crystal & space group & theory & result \\
\hline
BiCoF₆ & P-1 & r²SCAN+U & total magnetic moment per atom 0.00 μB/atom \\
LaPt₃Au₉ & C2/m & r²SCAN & average atomic basin volume of lanthanum from Bader analysis 20.5 Å³; average atomic basin volume of platinum from Bader analysis 17.5 Å³; average atomic basin volume of gold from Bader analysis 19.0 Å³ \\
KPuO₂(NO₃)₃ & C2/c & r²SCAN & saturation magnetisation μ_0M_s 0.10 T \\
Ac₃Ni₂AlO₉ & P-3m1 & r²SCAN+U & Ni magnetic moment 1.22 μ_B \\
Cu₃Zn₃(AsO₄)₄ & P2₁/c & r²SCAN+U & Cu 3d orbital occupancy per atom 9.2; normalized first moment of the occupied Cu 3d projected density of states about the VBM -3.45 eV; Zn 3d orbital occupancy per atom 9.9; normalized first moment of the occupied Zn 3d projected density of states about the VBM -4.24 eV; As 4s orbital occupancy per atom 0.5; normalized first moment of the occupied As 4s projected density of states about the VBM -9.05 eV \\
Ta₆Mn₅Fe & Immm & r²SCAN & C44 93.7 GPa; C55 154 GPa; C66 93.0 GPa \\
C₁₃H₁₀BrN₅O₈ & P1 & r²SCAN+rVV10 & C 2p orbital occupancy per atom 2.5; normalized first moment of the occupied C 2p projected density of states about the VBM -5.35 eV; H 1s orbital occupancy per atom 0.6; normalized first moment of the occupied H 1s projected density of states about the VBM -6.08 eV; O 2p orbital occupancy per atom 4.4; normalized first moment of the occupied O 2p projected density of states about the VBM -3.30 eV \\
K₂MnSn₃O₈ & R3m & r²SCAN+U & ⟨μ_spin(Mn)⟩ including induced moments 5 μ_B \\